First-principles data

harmonic transition-state theory on RPBE//rev-vdW-DF2 run on dissociation step Al(C2H5)3(ad) → Al(C2H5)2(ad) + C2H5(ad) on Al/Co-terminated CoAl(110) precovered with 17.6 × 10¹⁴ Co atoms/cm², cell cross-section 0.91 nm^2 (remark: may include the slab's own magnetism; an adsorbed state may be short-lived; it may split as it lands; the barrier may be far too high, as the path may not begin at the reactant's lowest pose; the barrier may be far too high, as the top wasn't joined to the reactant; the barrier may be too low, as DFT didn't follow the whole path; no saddle, as the path falls straight to the products; may be too fast, as any rise to the separated fragments isn't counted) finished: log10 of the forward rate constant in s⁻¹ (200 °C) = -4.1, log10 of the forward rate constant in s⁻¹ (300 °C) = -1.4, log10 of the forward rate constant in s⁻¹ (400 °C) = 0.4
harmonic transition-state theory on r2SCAN+rVV10//rev-vdW-DF2 run on the reaction SiCl4* → SiCl3* + Cl* on Si-terminated Mo3Si(110) precovered with 11.8 N per nm², 1.35 nm² cell (remark: the same calculation in rev-vdW-DF2 missed its lab check on clean surfaces' barriers; the surface itself rearranges; the layer rearranges into a lower form than its reference; the layer has a lower arrangement that the search missed; counts from the reactant's rearranged layer; may include a further rebuilding of the surface) finished: log10 of the forward rate constant in s⁻¹ (200 °C) = 7.8, log10 of the forward rate constant in s⁻¹ (300 °C) = 8.6, log10 of the forward rate constant in s⁻¹ (400 °C) = 9.1
harmonic transition-state theory on rev-vdW-DF2 run on the reaction Si2H6* → SiH3SiH2* + H* on Ru/Si-terminated CsCl-type RuSi(110) precovered with 14.4 Si per nm², 0.97 nm² cell (remark: this method missed its lab check on clean surfaces' barriers) finished: log10 of the forward rate constant in s⁻¹ (200 °C) = 5.3, log10 of the forward rate constant in s⁻¹ (300 °C) = 6.5, log10 of the forward rate constant in s⁻¹ (400 °C) = 7.3, log10 of the reaction probability per collision from the gas (300 °C) = -5.7
harmonic transition-state theory on rev-vdW-DF2 run on the reaction Ir(cod)(Cp)* + H* → Ir(cod)* + CpH* on Ir(211), cod: 1,5-cyclooctadiene (remark: this method missed its lab check on barriers; an adsorbate's ring lies on the surface, and has nearly left its metal; the saddle is only one stage's, and another may be higher; the barrier may be far too high, as the path may not begin at the reactant's lowest pose; DFT didn't follow the whole path) finished: log10 of the forward rate constant in s⁻¹ (200 °C, per site at unit coverages) = -17.8, log10 of the forward rate constant in s⁻¹ (300 °C, per site at unit coverages) = -12.3, log10 of the forward rate constant in s⁻¹ (400 °C, per site at unit coverages) = -8.5
harmonic transition-state theory on optB88-vdW//rev-vdW-DF2 run on elementary step SiH3CH3* → CH3* + SiH3* over the Co/Si termination of CoSi(100) after deposition of 20.5 Co atoms per nm², cell cross-section 1.17 nm^2 (remark: the same calculation in rev-vdW-DF2 missed its lab check on clean surfaces' barriers; a pose with a barely broken bond is lower; an adsorbed state may be short-lived; it may split as it lands; the path may rise further; only an estimate, as no saddle converged; further bonds break past the saddle) finished: log10 of the forward rate constant in s⁻¹ (200 °C) = 9.2, log10 of the forward rate constant in s⁻¹ (300 °C) = 9.7, log10 of the forward rate constant in s⁻¹ (400 °C) = 10.1
harmonic transition-state theory on RPBE//rev-vdW-DF2 run on the reaction Mo(CH2CHCH2)Cp(CO)2* → Mo(CH2CHCH2)Cp(CO)* + CO* on Mo(321) precovered with 1.8 CH2CHCH2 per nm², 1.67 nm² cell (remark: the layer rearranges into a higher form than its reference, and a lower one may exist; an adsorbate's ring lies on the surface, and has nearly left its metal; the search may have missed a lower arrangement of the layer; may be too fast, as any rise to the separated fragments isn't counted) finished: log10 of the forward rate constant in s⁻¹ (200 °C) = 9.7, log10 of the forward rate constant in s⁻¹ (300 °C) = 10.3, log10 of the forward rate constant in s⁻¹ (400 °C) = 10.7
harmonic transition-state theory on optB88-vdW//rev-vdW-DF2 run on ZrI4* + AlI3* → AlI4* + ZrI3* on the Al-terminated (110) surface of D0₂₃ ZrAl3 (remark: the same calculation in rev-vdW-DF2 missed its lab check on barriers; the path's real top is probably higher; only an estimate, as no saddle converged; further bonds break past the saddle) finished: log10 of the forward rate constant in s⁻¹ (200 °C, per site at unit coverages) = 0.0, log10 of the forward rate constant in s⁻¹ (300 °C, per site at unit coverages) = 2.4, log10 of the forward rate constant in s⁻¹ (400 °C, per site at unit coverages) = 4.2, log10 of the backward rate constant in s⁻¹ (300 °C, per site at unit coverages) = 13.1
harmonic transition-state theory on rev-vdW-DF2 run on decomposition of surface-bound SiFI to surface-bound SiF and I on Si-terminated ZrSi2(021) (c < a < b) (remark: this method missed its lab check on barriers) finished: log10 of the forward rate constant in s⁻¹ (200 °C) = 10.5, log10 of the forward rate constant in s⁻¹ (300 °C) = 10.8, log10 of the forward rate constant in s⁻¹ (400 °C) = 11.1, log10 of the backward rate constant in s⁻¹ (300 °C, per site at unit coverages) = 2.4
harmonic transition-state theory on r2SCAN+rVV10//rev-vdW-DF2 run on reaction Al(dmap)I* → Al(dmap)* + I* on Al/Cu-terminated θ-CuAl2(101), dmap: 1-dimethylamino-2-propoxide (remark: the same calculation in rev-vdW-DF2 missed its lab check on barriers) finished: log10 of the forward rate constant in s⁻¹ (200 °C) = 9.1, log10 of the forward rate constant in s⁻¹ (300 °C) = 9.7, log10 of the forward rate constant in s⁻¹ (400 °C) = 10.2, log10 of the backward rate constant in s⁻¹ (300 °C, per site at unit coverages) = 8.7
harmonic transition-state theory on r2SCAN+rVV10//rev-vdW-DF2 run on reaction Hf(N(CH3)2)3(NH)* + H* → Hf(N(CH3)2)2(NH)* + HN(CH3)2* on Hf/N-terminated HfN(100) (remark: the same calculation in rev-vdW-DF2 missed its lab check on barriers; a much lower path may exist) finished: log10 of the forward rate constant in s⁻¹ (200 °C, per site at unit coverages) = -13.5, log10 of the forward rate constant in s⁻¹ (300 °C, per site at unit coverages) = -8.9, log10 of the forward rate constant in s⁻¹ (400 °C, per site at unit coverages) = -5.6, log10 of the backward rate constant in s⁻¹ (300 °C, per site at unit coverages) = 3.1
harmonic transition-state theory on RPBE//rev-vdW-DF2 run on the reaction Co(iPr-amd)2* → Co(CH3CH(CH3)NC(CH2)NCH(CH3)CH3)(iPr-amd)* + H* on Si-terminated CoSi2(111) precovered with 4.0 CH3 per nm², 1.49 nm² cell, iPr-amd: N,N'-diisopropylacetamidinate (remark: may be too fast, as any rise to the separated fragments isn't counted; may be bound too weakly, as this method favours another spin; the reactant is unbound in this method, so this means little) finished: log10 of the forward rate constant in s⁻¹ (200 °C) = -10.0, log10 of the forward rate constant in s⁻¹ (300 °C) = -6.1, log10 of the forward rate constant in s⁻¹ (400 °C) = -3.4
harmonic transition-state theory on RPBE//rev-vdW-DF2 run on the reaction RuCp2* + H* → Ru(Cp)* + CpH* on Ru(10-15) precovered with 11.8 H per nm², 1.69 nm² cell (remark: an adsorbate's ring lies on the surface, and has nearly left its metal; the barrier may be far too high, as the path may not begin at the reactant's lowest pose; the barrier may be too low, as DFT didn't follow the whole path; DFT didn't follow the whole path; may be too fast, as any rise to the separated fragments isn't counted) finished: log10 of the forward rate constant in s⁻¹ (200 °C, per site at unit coverages) = -4.6, log10 of the forward rate constant in s⁻¹ (300 °C, per site at unit coverages) = -1.3, log10 of the forward rate constant in s⁻¹ (400 °C, per site at unit coverages) = 1.0
harmonic transition-state theory on optB88-vdW//rev-vdW-DF2 run on the reaction Al(CH3)2Cl* + RuF5* → Al(CH3)2ClF* + RuF4* on Al/Ru-terminated RuAl(110) (remark: the same calculation in rev-vdW-DF2 missed its lab check on barriers; the path may rise further; only an estimate, as no saddle converged; further bonds break past the saddle) finished: log10 of the forward rate constant in s⁻¹ (200 °C, per site at unit coverages) = 8.2, log10 of the forward rate constant in s⁻¹ (300 °C, per site at unit coverages) = 8.8, log10 of the forward rate constant in s⁻¹ (400 °C, per site at unit coverages) = 9.2
harmonic transition-state theory on r2SCAN+rVV10//rev-vdW-DF2 run on elementary step HfBr4* + H* → HfBr3* + HBr* on HfSi(210) with Si termination (b < c < a setting) (remark: the same calculation in rev-vdW-DF2 missed its lab check on barriers; the saddle is only one stage's, and another may be higher; DFT didn't follow the whole path) finished: log10 of the forward rate constant in s⁻¹ (200 °C, per site at unit coverages) = -8.3, log10 of the forward rate constant in s⁻¹ (300 °C, per site at unit coverages) = -4.5, log10 of the forward rate constant in s⁻¹ (400 °C, per site at unit coverages) = -1.8, log10 of the backward rate constant in s⁻¹ (300 °C, per site at unit coverages) = 7.3
harmonic transition-state theory on rev-vdW-DF2 run on reaction Ta(NH3)Cp(CO)4* → TaCp(CO)4* + NH3* on N-terminated ε-TaN(10-11) (remark: this method missed its lab check on barriers) finished: log10 of the forward rate constant in s⁻¹ (200 °C) = 5.9, log10 of the forward rate constant in s⁻¹ (300 °C) = 7.3, log10 of the forward rate constant in s⁻¹ (400 °C) = 8.2, log10 of the backward rate constant in s⁻¹ (300 °C, per site at unit coverages) = -2.8
harmonic transition-state theory on optB88-vdW//rev-vdW-DF2 run on reaction AlH(CH3)2I(a) + Cu(a) → AlH(CH3)I(a) + Cu(CH3)(a) on Al/Cu-terminated (001) η2-CuAl (axis setting b < c < a) (remark: the same calculation in rev-vdW-DF2 missed its lab check on barriers) finished: log10 of the forward rate constant in s⁻¹ (200 °C, per site at unit coverages) = 3.3, log10 of the forward rate constant in s⁻¹ (300 °C, per site at unit coverages) = 4.8, log10 of the forward rate constant in s⁻¹ (400 °C, per site at unit coverages) = 5.9, log10 of the backward rate constant in s⁻¹ (300 °C, per site at unit coverages) = 1.9
harmonic transition-state theory on rev-vdW-DF2 run on the reaction Ti(CH3)2(Cp)* → Ti(CH3)(Cp)* + CH3* on Si-terminated TiSi(210) (axes b < c < a) (remark: this method missed its lab check on barriers) finished: log10 of the forward rate constant in s⁻¹ (200 °C) = 7.9, log10 of the forward rate constant in s⁻¹ (300 °C) = 8.7, log10 of the forward rate constant in s⁻¹ (400 °C) = 9.4, log10 of the backward rate constant in s⁻¹ (300 °C, per site at unit coverages) = 6.7
harmonic transition-state theory on optB88-vdW//rev-vdW-DF2 run on I transfer from adsorbed MoI2 to the Mo/Si-terminated tetragonal MoSi2(110) surface to give MoI* and I* (remark: the same calculation in rev-vdW-DF2 missed its lab check on barriers; the saddle has no imaginary mode on a rigid slab) finished: log10 of the forward rate constant in s⁻¹ (200 °C) = 4.6, log10 of the forward rate constant in s⁻¹ (300 °C) = 6.0, log10 of the forward rate constant in s⁻¹ (400 °C) = 7.0, log10 of the backward rate constant in s⁻¹ (300 °C, per site at unit coverages) = 11.4
harmonic transition-state theory on rev-vdW-DF2 run on reaction Si2H6* + Cl* → SiH3SiH2* + HCl* on Si-terminated IrSi(011) (axes b < a < c) precovered with 8.9 Cl per nm², cell cross-section 1.57 nm^2 (remark: this method missed its lab check on clean surfaces' barriers) finished: log10 of the forward rate constant in s⁻¹ (200 °C, per site at unit coverages) = -2.4, log10 of the forward rate constant in s⁻¹ (300 °C, per site at unit coverages) = 0.0, log10 of the forward rate constant in s⁻¹ (400 °C, per site at unit coverages) = 1.7, log10 of the backward rate constant in s⁻¹ (300 °C, per site at unit coverages) = -6.7
harmonic transition-state theory on r2SCAN+rVV10//rev-vdW-DF2 run on CH3C(O)CHC(O)CH3(a) + O(a) → CH3C(O)CHC(CH2)O(a) + OH(a) on the Rh(100) slab, acac: acetylacetonate (remark: the same calculation in rev-vdW-DF2 missed its lab check on barriers) finished: log10 of the forward rate constant in s⁻¹ (200 °C, per site at unit coverages) = 3.8, log10 of the forward rate constant in s⁻¹ (300 °C, per site at unit coverages) = 5.2, log10 of the forward rate constant in s⁻¹ (400 °C, per site at unit coverages) = 6.2, log10 of the backward rate constant in s⁻¹ (300 °C, per site at unit coverages) = 1.6
harmonic transition-state theory on rev-vdW-DF2 run on the reaction Pt(CH3)3(Cp)* → Pt(CH2)(CH3)2(Cp)* + H* on Si-terminated PtSi(011) (axes b < a < c) precovered with 17.7 Pt per nm², 1.58 nm² cell (remark: this method missed its lab check on clean surfaces' barriers; an adsorbed state may be short-lived; the barrier may be far too high, as the path may not begin at the reactant's lowest pose; may be too fast, as any rise to the separated fragments isn't counted) finished: log10 of the forward rate constant in s⁻¹ (200 °C) = 7.9, log10 of the forward rate constant in s⁻¹ (300 °C) = 8.9, log10 of the forward rate constant in s⁻¹ (400 °C) = 9.6
harmonic transition-state theory on r2SCAN+rVV10//rev-vdW-DF2 run on elementary step Si2Cl6* → SiCl2SiCl3* + Cl* on TaSi2(10-12) (Si termination) with N(CH3)2 pre-adsorbed at 2.6 per nm², cell cross-section 1.53 nm^2 (remark: the same calculation in rev-vdW-DF2 missed its lab check on clean surfaces' barriers; may be too fast, as any rise to the separated fragments isn't counted) finished: log10 of the forward rate constant in s⁻¹ (200 °C) = -0.8, log10 of the forward rate constant in s⁻¹ (300 °C) = 1.6, log10 of the forward rate constant in s⁻¹ (400 °C) = 3.3, log10 of the reaction probability per collision from the gas (300 °C, if the layer doesn't block it) = -9.6
harmonic transition-state theory on rev-vdW-DF2 run on H2O* + F* → HF* + OH* on Pt(111) (remark: this method missed its lab check on barriers; a lower minimum lies just before the saddle; the saddle is mainly another motion than the bond's breaking) finished: log10 of the forward rate constant in s⁻¹ (200 °C, per site at unit coverages) = 12.7, log10 of the forward rate constant in s⁻¹ (300 °C, per site at unit coverages) = 12.4, log10 of the forward rate constant in s⁻¹ (400 °C, per site at unit coverages) = 12.2
harmonic transition-state theory on rev-vdW-DF2 run on CH3NCH* dissociation to CH3N* + CH* on Ni2Al3(10-11)-Al (remark: this method missed its lab check on barriers) finished: log10 of the forward rate constant in s⁻¹ (200 °C) = -1.7, log10 of the forward rate constant in s⁻¹ (300 °C) = 1.1, log10 of the forward rate constant in s⁻¹ (400 °C) = 3.1, log10 of the backward rate constant in s⁻¹ (300 °C, per site at unit coverages) = -9.6